Q: What does r2SCAN meta-GGA give for LiGaSnSe4 (Ama2)?
A: The harmonic mean of the directional hole effective masses is 0.791 m_e and the relative energy E_rel (reference: I-4 ordering) is 69.90 meV per atom.

Q: What does DFT (PBEsol) give for shandite Co3Sn2S2 (-1% biaxial strain in the (10-10) plane)?
A: The c-axis lattice parameter is 12.85 Å, the mass per unit volume is 7.667 g cm⁻³, the average distance from each atom to its closest neighbor is 2.271 Å, the smallest first-neighbour distance of tin is 2.619 Å, the maximum first-shell bond length around tin is 2.795 Å and the perpendicular strain ε⊥ along the (10-10) normal is 0.801 %.
When unstrained Co3Sn2S2 (rhombohedral, R-3m) is measured, c = 13.139 Å (110 K) and the density is 7.23 g/cm³ (calculated from lattice parameters).